First-principles data

Q: What does DFT-PBEsol give for Ag3As11 [Cm] (under biaxial strain of -2% in the (001) plane) (remark: without LO-TO splitting)?
A: The top zone-centre optical mode is 273 cm-1.

Q: What does DFT-PBEsol give for Al2AuAgO4 [P-6m2]?
A: The min. optical phonon freq. at Γ (imag. as negative) is 59.84 cm-1, the mean electronic dielectric constant ε_∞ is 7.355, the lattice thermal conductivity (κ_xx + κ_yy + κ_zz)/3 at 300 K is 35.70 W/m·K, the κ_lat ⊥ c at 300 K is 41.42 W/m·K, the phonon thermal conductivity along the c-axis at 300 K is 24.27 W/m·K and the average κ_L at 300 K (isotopically pure) is 35.96 W/m·K.

Q: What does rVV10 give for Zr3S2Se4 [R3] (+2% strain along [0001], no Poisson relaxation)?
A: The E_strained − E_unstrained is 1.204 meV atom⁻¹ and the longitudinal stress in uniaxial tension (+) or compression (−) is 0.727 GPa.

Q: What does hybrid DFT (HSE06) give for Al2Sc2GaN5 [C2]?
A: The highest Γ-point phonon frequency of the simulation cell is 686.8 cm-1 and the mixing energy relative to GaAl4N5 and GaSc4N5 in the I-4 structure is 46.06 meV atom⁻¹.

Q: What does hybrid DFT (HSE06) give for Zn5Hg2MgS8 [P3m1]?
A: The theoretical bandgap is 1.72 eV.

Q: What does HISS+SOC give for In7As2P5 [R3m]?
A: The theoretical bandgap is 1.17 eV.

Task: estimate the optB88-vdW result for Mg2SrBaSiGe [Imm2] (remark: doubtful: it includes the strain energy of another functional's geometry).
Answer: mixing energy relative to BaSrMg2Si2 and BaSrMg2Ge2 in the P4mm structure -0.124 meV atom⁻¹

Q: What does DFT (r2SCAN) give for GaIn2N3 [P-3m1] (uniaxial [0001] strain of +1.5%)?
A: The min. optical phonon freq. at Γ (imag. as negative) is 80.95 cm-1.

Q: What does PET-OMAD-S (machine-learned potential) give for Sr3PCl3 [Pm-3m]?
A: The G_Hill is 22.60 GPa, the Hill Young's modulus E_H is 55.90 GPa, the elastic stiffness c11 is 89.23 GPa, the elastic stiffness c12 is 8.41 GPa, the elastic stiffness c44 is 15.00 GPa and the Voigt-Reuss-Hill Poisson ratio ν_VRH is 0.236.

Q: What does rev-vdW-DF2 give for Ga4Se3S [P6_3mc]?
A: The harmonic mean of the directional hole effective masses is 0.283 m_e.

Q: What does rev-vdW-DF2 give for alpha-diplatinum silicide (uniaxial [001] strain of +2%)?
A: The electronic DOS in a window of about ±0.2 eV centered on the Fermi energy is 0.251 states/eV per atom, the mean Fermi speed is 10.65 10⁵ m/s, the E_strained − E_unstrained is 3.287 meV atom⁻¹ and the longitudinal stress in uniaxial tension (+) or compression (−) is 3.330 GPa.

Q: What does DFT-PBEsol give for BiZnCsBr6 [P312]?
A: The ΔE_f is -1.15 eV/atom.

Task: estimate the hybrid DFT (HSE06) result for Al3Ir4Mo [P4/mmm].
Answer: V/N 13.9 A^3/atom

Q: What does DFT (r2SCAN) give for Al2SrSe4 [P4/nbm]?
A: The elastic stiffness c33 is 101.5 GPa, the elastic stiffness c44 is 21.70 GPa, the highest Γ-point phonon frequency of the simulation cell is 445.5 cm-1, the Voigt-Reuss-Hill Poisson ratio ν_VRH is 0.241, the isotropic aggregate V_P is 3.939 km s⁻¹ and the S-wave velocity of the polycrystalline material is 2.302 km s⁻¹.

Q: What does DFT-PBEsol give for tin carbide (SnC) [P3m1] (under biaxial strain of +1.6% in the (0001) plane)?
A: The E_strained − E_unstrained is 8.071 meV atom⁻¹ and the mean biaxial stress (tension positive) is 4.929 GPa.

Q: What does DFT (r2SCAN) give for AuAgCs3Cl2Br3 [I4mm]?
A: The D_calc is 4.498 g/cc, the average nearest-neighbor distance is 3.029 angstrom, the length of lattice vector a is 5.118 angstrom, the unit-cell parameter c is 28.59 angstrom, the mean nearest-neighbour (NN) distance of silver for a coordination number of 5 is 2.697 angstrom and the mean nearest-neighbour (NN) distance of gold for a coordination number of 5 is 2.748 angstrom.